DFT results

rutile TiO2 codoped with 1 Sc_Ti and 1 Ta_Ti per 16 f.u., lowest arrangement found, stress-free, space group Fmm2, the ideal rutile cell's axes a ≤ b
functional: PBEsol on r²SCAN+rVV10 geometries
remark: not checked against measurements; its symmetry isn't settled
average scandium Born charge along a: 4.44 e
avg. Sc Born effective charge (BEC, bb component): 4.44 e
Born effective charge along c averaged over all Sc ions: 5.18 e
average oxygen Born charge along a: -3.08 e
avg. O Born effective charge (BEC, bb component): -3.08 e
Born effective charge along c averaged over all O ions: -3.70 e

Sc/F co-doped SrTiO3 perovskite (1 Sc replacing Ti and 1 F replacing O per 4 f.u.), minimum-energy configuration among those sampled, fully optimized, P1 symmetry, a ≤ b ≤ c in pseudocubic notation
functional: PBEsol on r²SCAN+rVV10 geometries
remark: not checked against measurements
average scandium Born charge along a: 5.08 e
avg. Sc Born effective charge (BEC, bb component): 3.92 e
Born effective charge along c averaged over all Sc ions: 5.39 e
average oxygen Born charge along a: -3.08 e
avg. O Born effective charge (BEC, bb component): -2.71 e
Born effective charge along c averaged over all O ions: -3.04 e